Relaxed structures from a DFT study of Na on Zn's site at the Se core of the 30° Shockley partial in ZnSe (F-43m)

They can include metastable forms and reference structures, such as a clean host or a free molecule. Learned potentials proposed many of the starting structures, and made any amorphous part.

The defect in the dipole's cell (NaSe288Zn287, net moment 1 μB), relaxed in r2SCAN:
576
Lattice="21.4935 -19.6491 0.9503 20.2659 19.6491 -1.1305 0 0 16.0278" pbc="T T T"
Zn 13.33 10.182 -0.45
Zn 27.239 10.265 -0.508
Se 27.241 12.69 -0.465
Se 22.661 6.137 -0.351
Zn 17.992 6.921 -0.354
Zn 24.952 6.981 -0.408
Se 17.988 9.382 -0.381
Se 24.938 9.418 -0.422
Zn 20.3 10.209 -0.373
Se 13.359 12.659 -0.44
Zn 15.69 13.459 -0.362
Zn 22.632 13.502 -0.372
Zn 22.716 3.692 -0.272
Se 20.316 12.662 -0.346
Se 22.665 15.949 -0.295
Zn 18.079 16.756 -0.259
Se 25.252 -0.415 -0.069
Zn 20.609 0.411 -0.088
Zn 27.494 0.473 -0.092
Zn 13.618 0.36 -0.046
Zn 18.454 -2.865 0.087
Zn 25.431 -2.873 0.117
Se 16.17 -3.692 0.161
Se 30.208 -3.619 0.226
Zn 30.19 -6.124 0.314
Se 13.931 -6.98 0.353
Zn 11.571 -2.854 0.361
Zn 9.299 -6.154 0.573
Zn 32.56 -2.916 0.573
Se 9.292 -3.744 0.671
Se 37.235 -3.724 0.665
Zn 4.723 -2.842 0.778
Se 39.689 -0.431 0.819
Se 32.771 -0.419 0.858
Zn 37.412 0.406 0.864
Se 4.718 -0.395 0.964
Zn 9.491 0.312 0.971
Zn 2.472 0.444 1.002
Se 37.579 2.852 1.064
Zn 5.085 3.703 1.163
Zn 33.083 3.794 1.206
Se 9.794 2.798 1.294
Se 33.067 6.208 1.278
Zn 7.488 6.96 1.342
Zn 30.747 0.674 1.403
Se 30.753 3.038 1.454
Zn 12.151 3.549 1.524
Se 12.156 6.056 1.503
Zn 28.409 7.035 1.466
Se 28.409 9.456 1.483
Zn 26.1 13.531 1.55
Se 26.129 6.165 1.592
Zn 14.473 6.881 1.59
Se 14.492 9.361 1.561
Se 21.469 9.4 1.628
Zn 16.812 10.179 1.618
Zn 23.775 10.24 1.588
Se 16.841 12.645 1.641
Se 23.786 12.683 1.62
Se 16.941 2.847 1.701
Se 23.895 2.864 1.74
Zn 19.236 3.667 1.732
Zn 26.156 3.731 1.662
Se 19.181 6.122 1.657
Zn 21.482 6.95 1.651
Zn 19.164 13.473 1.662
Se 19.212 15.93 1.737
Zn 21.54 16.776 1.721
Se 21.787 -0.416 1.93
Se 28.714 -0.402 1.935
Zn 17.128 0.395 1.905
Zn 24.062 0.421 1.913
Se 14.861 -0.427 1.961
Se 24.218 -16.752 2.105
Zn 19.636 -15.948 2.136
Se 19.636 -3.683 2.098
Se 26.645 -3.663 2.14
Zn 21.932 -2.867 2.08
Se 19.703 -13.498 2.209
Se 26.641 -13.478 2.206
Zn 22.026 -12.671 2.183
Se 22.046 -10.214 2.206
Zn 24.366 -9.402 2.215
Se 17.393 -6.952 2.237
Se 24.36 -6.938 2.183
Zn 19.695 -6.131 2.18
Zn 26.676 -6.137 2.225
Zn 14.977 -2.866 2.154
Zn 28.967 -2.89 2.187
Zn 15.126 -12.648 2.3
Se 15.111 -10.219 2.341
Se 29.007 -10.212 2.291
Zn 17.42 -9.393 2.253
Se 31.356 -6.944 2.338
Se 12.72 -3.738 2.342
Zn 31.339 -9.436 2.382
Zn 12.765 -6.151 2.36
Zn 10.464 -9.396 2.497
Zn 33.693 -6.183 2.509
Se 10.457 -6.977 2.555
Se 33.737 -3.7 2.58
Zn 36.092 -2.909 2.672
Zn 8.181 -2.834 2.684
Se 5.857 -3.682 2.762
Zn 40.835 0.419 2.845
Se 8.224 -0.405 2.942
Se 36.233 -0.442 2.854
Zn 5.973 0.427 2.916
Zn 33.992 0.459 2.884
Se 1.348 -0.415 2.998
Zn 36.476 3.705 3.078
Se 6.234 2.886 3.171
Se 34.148 2.884 3.188
Zn 8.616 3.632 3.263
Se 8.646 6.118 3.345
Zn 31.913 7.021 3.301
Zn 29.553 3.831 3.473
Se 29.59 6.237 3.455
Zn 10.987 6.884 3.486
Se 11.003 9.376 3.45
Zn 27.239 10.265 3.498
Se 27.239 12.694 3.542
Se 13.417 2.81 3.583
Se 15.678 6.103 3.609
Zn 24.951 6.982 3.599
Se 17.986 9.381 3.625
Se 24.937 9.42 3.585
Zn 13.328 10.173 3.556
Zn 20.3 10.209 3.633
Se 13.357 12.652 3.567
Zn 15.688 13.454 3.644
Zn 22.638 13.504 3.633
Se 27.334 2.896 3.67
Zn 15.719 3.638 3.678
Zn 22.714 3.69 3.735
Se 22.66 6.136 3.657
Zn 17.99 6.92 3.651
Se 20.321 12.664 3.66
Se 22.682 15.953 3.71
Zn 18.077 16.752 3.749
Se 20.43 2.855 3.751
Se 18.317 -0.42 3.929
Se 25.255 -0.416 3.929
Zn 20.597 0.407 3.914
Zn 27.496 0.472 3.911
Se 11.497 -0.552 3.963
Zn 13.666 0.367 3.971
Se 20.756 -16.777 4.135
Zn 23.089 -15.939 4.115
Se 23.128 -3.68 4.093
Zn 18.45 -2.866 4.091
Zn 25.431 -2.874 4.121
Se 23.164 -13.482 4.188
Zn 18.568 -12.671 4.22
Zn 25.496 -12.672 4.209
Se 18.575 -10.225 4.247
Se 25.525 -10.204 4.226
Zn 20.887 -9.402 4.21
Se 20.871 -6.949 4.182
Se 27.862 -6.921 4.244
Zn 16.221 -6.132 4.242
Zn 23.179 -6.137 4.178
Se 16.163 -3.693 4.161
Se 30.207 -3.62 4.235
Se 16.251 -13.506 4.286
Zn 27.85 -9.4 4.284
Zn 30.189 -6.125 4.323
Zn 13.949 -9.4 4.354
Se 13.926 -6.973 4.359
Zn 11.577 -2.876 4.39
Se 11.632 -10.207 4.483
Zn 9.293 -6.15 4.573
Zn 32.559 -2.916 4.581
Se 9.286 -3.733 4.661
Se 37.233 -3.728 4.672
Zn 4.742 -2.847 4.786
Se 39.677 -0.435 4.834
Se 4.826 -0.395 4.934
Se 32.769 -0.42 4.866
Zn 9.544 0.386 4.947
Zn 37.404 0.408 4.875
Zn 2.549 0.431 4.991
Se 37.576 2.855 5.072
Zn 5.094 3.693 5.179
Zn 33.081 3.791 5.214
Se 9.796 2.838 5.294
Se 33.067 6.203 5.286
Zn 7.494 6.94 5.34
Zn 30.744 0.671 5.411
Se 30.752 3.035 5.461
Zn 12.164 3.559 5.532
Se 12.159 6.059 5.514
Zn 28.41 7.035 5.471
Se 28.409 9.456 5.488
Se 26.13 6.165 5.597
Zn 14.478 6.881 5.601
Se 14.493 9.359 5.569
Se 21.467 9.399 5.635
Zn 16.812 10.178 5.625
Zn 23.774 10.24 5.596
Se 16.843 12.644 5.647
Se 23.787 12.683 5.629
Zn 26.101 13.527 5.563
Se 16.939 2.841 5.708
Se 23.898 2.864 5.745
Zn 19.236 3.665 5.741
Zn 26.158 3.732 5.667
Se 19.177 6.12 5.663
Zn 21.479 6.949 5.657
Zn 19.166 13.473 5.668
Se 19.218 15.93 5.741
Zn 21.547 16.777 5.725
Se 21.803 -0.418 5.919
Se 28.709 -0.403 5.941
Zn 17.141 0.392 5.928
Zn 24.074 0.423 5.912
Se 14.872 -0.445 5.988
Se 24.234 -16.761 6.111
Zn 19.634 -15.947 6.147
Se 19.645 -3.689 6.093
Se 26.641 -3.661 6.147
Zn 21.938 -2.869 6.082
Se 19.699 -13.497 6.219
Se 26.645 -13.488 6.212
Zn 22.021 -12.668 6.195
Se 22.041 -10.212 6.216
Zn 24.361 -9.4 6.225
Se 17.399 -6.962 6.233
Se 24.356 -6.936 6.192
Zn 19.7 -6.137 6.181
Zn 26.672 -6.135 6.234
Zn 14.996 -2.884 6.172
Zn 28.964 -2.89 6.194
Zn 15.128 -12.663 6.3
Se 15.117 -10.237 6.333
Se 29.009 -10.228 6.293
Zn 17.424 -9.402 6.256
Se 31.355 -6.951 6.345
Zn 31.339 -9.444 6.39
Zn 12.764 -6.167 6.379
Se 12.727 -3.744 6.369
Zn 10.465 -9.398 6.503
Zn 33.692 -6.187 6.515
Se 10.453 -6.977 6.556
Se 33.736 -3.704 6.586
Zn 8.198 -2.867 6.697
Zn 36.09 -2.911 6.679
Se 5.865 -3.684 6.776
Zn 40.856 0.417 6.839
Se 8.295 -0.421 6.876
Se 36.229 -0.444 6.863
Zn 6.022 0.421 6.938
Zn 33.989 0.458 6.894
Se 1.377 -0.413 6.977
Zn 36.475 3.707 7.088
Se 6.251 2.88 7.183
Se 34.147 2.883 7.197
Zn 8.625 3.645 7.294
Zn 31.909 7.019 7.308
Se 8.649 6.125 7.353
Zn 29.552 3.829 7.481
Se 29.587 6.234 7.462
Zn 10.992 6.881 7.505
Se 11.005 9.374 7.459
Zn 27.238 10.26 7.505
Se 13.407 2.788 7.593
Se 15.674 6.091 7.619
Zn 24.953 6.981 7.604
Se 17.984 9.377 7.632
Se 24.936 9.418 7.592
Zn 13.329 10.173 7.565
Zn 20.298 10.207 7.64
Se 13.358 12.652 7.573
Se 27.236 12.686 7.553
Zn 22.636 13.502 7.642
Se 27.332 2.895 7.677
Zn 15.719 3.623 7.689
Zn 22.722 3.694 7.74
Se 22.662 6.139 7.662
Zn 17.986 6.915 7.659
Se 20.319 12.661 7.666
Zn 15.689 13.454 7.65
Se 22.678 15.95 7.715
Se 20.44 2.858 7.755
Zn 18.08 16.754 7.752
Se 18.381 -0.428 7.91
Se 25.25 -0.415 7.939
Zn 20.646 0.413 7.909
Zn 27.493 0.472 7.919
Zn 13.707 0.36 7.984
Se 20.764 -16.779 8.14
Zn 23.099 -15.945 8.122
Se 23.125 -3.676 8.102
Zn 18.472 -2.874 8.092
Zn 25.429 -2.872 8.13
Se 23.167 -13.486 8.192
Zn 18.565 -12.669 8.23
Zn 25.499 -12.676 8.216
Se 25.525 -10.207 8.23
Zn 20.883 -9.399 8.22
Se 20.867 -6.946 8.192
Se 27.862 -6.924 8.248
Zn 16.234 -6.154 8.243
Zn 23.176 -6.135 8.187
Se 16.195 -3.718 8.157
Se 30.206 -3.62 8.24
Se 16.248 -13.504 8.296
Se 18.571 -10.223 8.258
Zn 13.958 -9.444 8.348
Zn 27.851 -9.405 8.285
Se 13.95 -7.026 8.341
Zn 30.188 -6.125 8.327
Zn 11.602 -3.009 8.432
Se 11.628 -10.21 8.492
Zn 9.295 -6.173 8.585
Zn 32.558 -2.917 8.587
Se 11.591 -0.612 8.611
Se 9.286 -3.757 8.674
Se 37.235 -3.728 8.678
Zn 4.738 -2.847 8.8
Se 39.689 -0.433 8.83
Se 4.823 -0.398 8.92
Se 32.767 -0.42 8.874
Zn 37.413 0.408 8.877
Zn 2.552 0.431 8.982
Zn 9.383 0.369 8.97
Se 37.579 2.855 9.078
Zn 5.109 3.686 9.203
Zn 33.08 3.791 9.222
Se 9.79 2.815 9.302
Se 33.066 6.203 9.293
Zn 30.742 0.671 9.419
Zn 7.495 6.949 9.352
Se 30.751 3.035 9.469
Se 12.158 6.039 9.524
Zn 28.409 7.031 9.48
Se 28.405 9.451 9.496
Zn 12.171 3.527 9.571
Se 26.128 6.164 9.605
Zn 14.472 6.876 9.611
Se 14.492 9.356 9.575
Se 21.468 9.4 9.642
Zn 16.811 10.177 9.632
Zn 23.774 10.236 9.604
Se 23.78 12.677 9.637
Zn 26.092 13.518 9.574
Se 16.959 2.848 9.713
Zn 19.249 3.676 9.745
Zn 26.158 3.731 9.676
Se 19.185 6.127 9.668
Zn 21.486 6.953 9.664
Se 16.842 12.643 9.653
Zn 19.164 13.473 9.674
Se 19.215 15.93 9.747
Zn 21.544 16.778 9.73
Se 23.898 2.865 9.753
Se 15.032 -0.458 9.928
Se 21.799 -0.414 9.942
Se 28.708 -0.403 9.949
Zn 17.259 0.407 9.908
Zn 24.072 0.423 9.927
Se 24.243 -16.762 10.118
Se 19.644 -3.684 10.111
Zn 21.938 -2.865 10.094
Zn 19.637 -15.948 10.151
Se 19.7 -13.497 10.225
Se 26.649 -13.491 10.216
Zn 22.023 -12.67 10.2
Se 22.042 -10.212 10.222
Zn 24.362 -9.401 10.23
Se 24.356 -6.936 10.198
Zn 19.697 -6.132 10.194
Zn 26.673 -6.137 10.24
Se 26.641 -3.663 10.154
Zn 15.024 -2.898 10.161
Zn 28.963 -2.89 10.201
Zn 15.127 -12.66 10.314
Se 29.009 -10.22 10.296
Zn 17.419 -9.399 10.269
Se 17.396 -6.959 10.252
Se 31.355 -6.945 10.35
Se 12.81 -3.888 10.348
Se 15.113 -10.234 10.354
Zn 31.339 -9.437 10.395
Zn 12.796 -6.28 10.373
Zn 10.457 -9.398 10.515
Zn 33.693 -6.183 10.521
Se 10.452 -6.98 10.575
Se 33.738 -3.701 10.592
Zn 36.092 -2.909 10.684
Zn 8.16 -2.838 10.691
Se 5.845 -3.702 10.786
Zn 40.859 0.416 10.841
Se 8.238 -0.453 10.904
Se 36.233 -0.442 10.866
Zn 6.025 0.402 10.942
Zn 33.991 0.458 10.898
Se 1.378 -0.413 10.972
Zn 36.476 3.706 11.093
Se 6.261 2.873 11.197
Se 34.148 2.883 11.203
Zn 8.65 3.629 11.334
Zn 31.91 7.019 11.316
Se 8.649 6.131 11.351
Zn 29.552 3.829 11.489
Se 29.588 6.235 11.47
Zn 10.989 6.891 11.505
Se 11.006 9.385 11.46
Zn 27.245 10.273 11.513
Se 11.7 -0.654 11.616
Se 13.433 2.777 11.611
Se 15.686 6.102 11.623
Zn 24.955 6.985 11.613
Se 17.988 9.382 11.638
Se 24.943 9.423 11.599
Zn 13.33 10.18 11.568
Zn 20.3 10.21 11.647
Se 13.359 12.658 11.578
Se 27.252 12.7 11.559
Zn 22.632 13.504 11.649
Se 27.332 2.895 11.685
Zn 15.719 3.634 11.691
Zn 22.722 3.696 11.748
Se 22.664 6.14 11.67
Zn 17.994 6.921 11.665
Se 20.316 12.663 11.674
Zn 15.69 13.457 11.656
Se 22.668 15.951 11.724
Se 20.44 2.86 11.765
Zn 18.08 16.755 11.758
Se 25.252 -0.415 11.95
Zn 13.825 0.306 11.909
Zn 20.633 0.415 11.939
Zn 27.494 0.472 11.928
Se 18.363 -0.417 11.959
Se 20.764 -16.779 12.145
Zn 23.099 -15.945 12.125
Se 23.126 -3.676 12.111
Zn 18.468 -2.865 12.11
Zn 25.43 -2.873 12.138
Se 23.169 -13.485 12.197
Zn 18.566 -12.669 12.237
Zn 25.503 -12.675 12.219
Se 25.527 -10.206 12.236
Zn 20.884 -9.398 12.226
Se 20.868 -6.945 12.2
Zn 23.176 -6.135 12.194
Se 16.188 -3.7 12.184
Se 30.207 -3.619 12.247
Se 16.249 -13.504 12.306
Se 18.571 -10.222 12.267
Zn 27.854 -9.405 12.294
Se 27.863 -6.924 12.255
Zn 16.229 -6.138 12.26
Zn 30.189 -6.124 12.335
Zn 11.654 -2.933 12.322
Zn 13.959 -9.436 12.379
Se 13.949 -7.018 12.392
Se 11.631 -10.211 12.498
Zn 9.301 -6.096 12.597
Zn 32.559 -2.916 12.594
Se 9.303 -3.68 12.688
Se 37.235 -3.725 12.684
Zn 4.728 -2.844 12.806
Se 39.688 -0.432 12.832
Se 4.802 -0.395 12.933
Se 32.77 -0.419 12.881
Zn 37.413 0.408 12.882
Zn 2.537 0.431 12.989
Se 37.579 2.855 13.085
Zn 5.102 3.69 13.193
Zn 33.082 3.792 13.229
Na 9.806 0.202 13.294
Se 9.841 2.954 13.343
Se 33.067 6.204 13.301
Zn 30.745 0.672 13.426
Zn 7.503 6.94 13.354
Se 30.752 3.036 13.476
Zn 12.167 3.613 13.548
Se 12.191 6.11 13.523
Zn 28.411 7.037 13.487
Se 28.41 9.458 13.503
Se 26.13 6.166 13.613
Zn 14.5 6.912 13.613
Se 14.504 9.384 13.582
Se 21.465 9.397 13.649
Zn 16.823 10.191 13.639
Zn 23.771 10.232 13.609
Se 23.774 12.672 13.643
Zn 26.086 13.51 13.573
Se 16.945 2.848 13.722
Zn 26.158 3.733 13.683
Se 19.18 6.123 13.677
Zn 21.482 6.948 13.671
Se 16.846 12.654 13.661
Zn 19.168 13.479 13.682
Zn 21.54 16.782 13.74
Se 23.898 2.866 13.762
Zn 19.239 3.669 13.753
Se 19.213 15.935 13.756
Zn 17.155 0.401 13.936
Zn 24.073 0.424 13.937
Se 14.894 -0.433 13.999
Se 21.801 -0.415 13.958
Se 28.71 -0.402 13.957
Se 24.235 -16.761 14.124
Se 19.643 -3.683 14.123
Zn 21.937 -2.866 14.104
Zn 19.636 -15.947 14.155
Se 19.702 -13.497 14.231
Se 26.651 -13.487 14.221
Zn 22.025 -12.669 14.203
Se 22.044 -10.212 14.227
Zn 24.364 -9.4 14.235
Se 24.358 -6.936 14.205
Zn 19.698 -6.131 14.203
Zn 26.674 -6.137 14.246
Se 26.642 -3.662 14.162
Zn 14.995 -2.874 14.175
Zn 28.965 -2.89 14.208
Zn 15.129 -12.66 14.325
Se 29.011 -10.224 14.305
Zn 17.422 -9.395 14.277
Se 17.397 -6.954 14.263
Se 15.118 -10.234 14.372
Zn 31.34 -9.437 14.401
Se 31.357 -6.945 14.357
Zn 12.771 -6.163 14.383
Se 12.739 -3.751 14.357
Zn 10.463 -9.385 14.514
Zn 33.694 -6.183 14.528
Se 10.455 -6.965 14.569
Se 33.738 -3.7 14.599
Zn 36.093 -2.909 14.691
Se 5.826 -3.713 14.789
Zn 8.138 -2.841 14.755
Zn 40.848 0.416 14.848
Se 36.235 -0.442 14.873
Zn 33.994 0.459 14.905
Se 1.366 -0.408 14.986
Zn 5.878 0.439 15.001
Zn 36.477 3.707 15.102
Se 8.024 -0.487 15.158
Se 6.239 2.893 15.203
Se 34.149 2.884 15.21
Zn 8.641 3.661 15.299
Zn 31.911 7.026 15.321
Se 8.643 6.149 15.385
Zn 29.553 3.832 15.495
Se 29.59 6.238 15.476
Zn 10.989 6.894 15.506
Se 11.006 9.388 15.472
Se 13.417 2.814 15.603
Se 15.684 6.105 15.631
Se 27.333 2.896 15.692
Zn 15.716 3.636 15.702
Se 11.432 -0.544 15.825
Se 20.433 2.857 15.772
Se 18.334 -0.419 15.956
Zn 23.091 -15.941 16.127
Se 23.127 -3.678 16.12
Se 20.758 -16.779 16.151
Se 23.169 -13.483 16.202
Zn 18.568 -12.668 16.243
Zn 25.503 -12.673 16.222
Se 25.528 -10.205 16.242
Zn 20.887 -9.399 16.233
Se 20.869 -6.946 16.208
Zn 23.178 -6.136 16.202
Se 16.251 -13.504 16.316
Se 18.574 -10.222 16.274
Zn 27.855 -9.404 16.298
Se 27.865 -6.924 16.262
Zn 16.222 -6.13 16.265
Zn 13.95 -9.405 16.378
Se 11.629 -10.202 16.502
